Calculated properties

[PBEsol] K2 O2 Pd1 [Cmc2₁]: aggregate shear-wave velocity VS = 2.079 km/s, Debye temperature from elastic constants = 274.8 K
[PBEsol] Au1 Cr1 Se4 [P2/m]: aggregate shear-wave velocity VS = 1.998 km/s, Debye temperature from elastic constants = 237.7 K
[HISS] Ag2 Ga1 S1 Sc1 Se3 [P1]: aggregate shear-wave velocity VS = 1.715 km/s, Debye temperature from elastic constants = 196.2 K
[PBEsol] Br1 H1 I1 K1 [P6₃mc]: aggregate shear-wave velocity VS = 0.762 km/s, Debye temperature from elastic constants = 75.07 K
[EAM (force field)] Fe2CoNi5 [P2/m]: aggregate shear-wave velocity VS = 2.776 km/s, Debye temperature from elastic constants = 414.7 K
[PBEsol] Cu2 Mg1 S2 Se1 Si1 Te1 [P1]: aggregate shear-wave velocity VS = 2.380 km/s, Debye temperature from elastic constants = 288.2 K
[PBEsol] F8 Sr1 Y2 [C2/m]: aggregate shear-wave velocity VS = 2.102 km/s, Debye temperature from elastic constants = 300.5 K
[PBEsol] Ge1 O8 Si2 Sn1 [Immm]: aggregate shear-wave velocity VS = 5.000 km/s, Debye temperature from elastic constants = 787.4 K
[PBEsol] NbV2Mn3Al6 [Imm2]: aggregate shear-wave velocity VS = 3.341 km/s, Debye temperature from elastic constants = 474.6 K
[rigid-ion Morse (force field)] Ba4Sr2ZrO8 [I4/mmm]: aggregate shear-wave velocity VS = 2.494 km/s, Debye temperature from elastic constants = 304.2 K
[PET-OMat-S (machine-learned potential)] Ta2Mn2IrRh3 [Fmmm]: aggregate shear-wave velocity VS = 2.837 km/s, Debye temperature from elastic constants = 383.6 K
[PBEsol] Cs2 Pd1 Se2 [Immm]: aggregate shear-wave velocity VS = 1.389 km/s, Debye temperature from elastic constants = 147.5 K
[PBEsol] Sr2HfZrO6 [Cm]: aggregate shear-wave velocity VS = 2.652 km/s, Debye temperature from elastic constants = 359.6 K
[MACE-MPA-0 (machine-learned potential)] In2CuGa3O6 [C2/m]: aggregate shear-wave velocity VS = 2.946 km/s, Debye temperature from elastic constants = 420.8 K
[PET-OMat-S (machine-learned potential)] Ba2 Ga1 In2 Si5 [Amm2]: aggregate shear-wave velocity VS = 2.052 km/s, Debye temperature from elastic constants = 237.1 K
[HSE06] Ag2 Cu1 Pt1 [Cmmm]: aggregate shear-wave velocity VS = 1.853 km/s, Debye temperature from elastic constants = 248.2 K
[PET-OMat-S (machine-learned potential)] Cs1 Ni1 O2 Rb1 [Cmcm]: aggregate shear-wave velocity VS = 1.590 km/s, Debye temperature from elastic constants = 180.0 K
[PBEsol] Cd2 Mg2 Te5 Zn1 [Imm2]: aggregate shear-wave velocity VS = 1.685 km/s, Debye temperature from elastic constants = 176.5 K
[PBEsol] Mg2LiTlSe4 [Cm]: aggregate shear-wave velocity VS = 1.702 km/s, Debye temperature from elastic constants = 191.1 K
[SevenNet-l3i5 (machine-learned potential)] As8 Ni1 Pt3 [R3̄]: aggregate shear-wave velocity VS = 2.200 km/s, Debye temperature from elastic constants = 280.5 K
[PET-OMat-S (machine-learned potential)] ordered Ta₀.₂₅Nb₁.₇₅Pt [I4mm]: aggregate shear-wave velocity VS = 2.019 km/s, Debye temperature from elastic constants = 261.1 K
[PET-MAD-S 1.6 (machine-learned potential)] BaSrCa2Au4Zn4 [C2/m]: aggregate shear-wave velocity VS = 1.406 km/s, Debye temperature from elastic constants = 162.6 K
[PBEsol] B2 Ga1 In1 P4 [Amm2]: aggregate shear-wave velocity VS = 3.977 km/s, Debye temperature from elastic constants = 515.7 K
[PBEsol] Al1 B2 In1 P4 [Pmm2]: aggregate shear-wave velocity VS = 4.249 km/s, Debye temperature from elastic constants = 550.7 K
[r²SCAN] As1 Cd1 Ge1 In2 Sb3 [Cm]: aggregate shear-wave velocity VS = 2.061 km/s, Debye temperature from elastic constants = 216.2 K
[rVV10] Au4 Br3 Cl1 Se4 [P1]: aggregate shear-wave velocity VS = 1.183 km/s, Debye temperature from elastic constants = 129.8 K
[PBEsol] As2 Mg1 O6 [C2/m]: aggregate shear-wave velocity VS = 3.007 km/s, Debye temperature from elastic constants = 427.0 K
[PET-OMAD-S (machine-learned potential)] ordered GaSe₁.₇₅S₀.₂₅ [P1]: aggregate shear-wave velocity VS = 1.914 km/s, Debye temperature from elastic constants = 218.5 K
[HSE06] Bi1 I1 Mg1 S2 [C2/m]: aggregate shear-wave velocity VS = 2.042 km/s, Debye temperature from elastic constants = 227.5 K
[PBEsol] Na4Ca4AsP3 [P-43m]: aggregate shear-wave velocity VS = 3.262 km/s, Debye temperature from elastic constants = 365.2 K
[PBEsol] Mo1 V2 Zn1 [P4/nmm]: aggregate shear-wave velocity VS = 2.646 km/s, Debye temperature from elastic constants = 368.9 K
[PBEsol] Cu2 Ga2 S1 Se1 Te2 [C2]: aggregate shear-wave velocity VS = 2.260 km/s, Debye temperature from elastic constants = 263.9 K